Compound, Symmetry, Method, Net magnetic moment [μB per atom]
Tl₃NpSe₄, No. 15, r2SCAN+rVV10, 0.38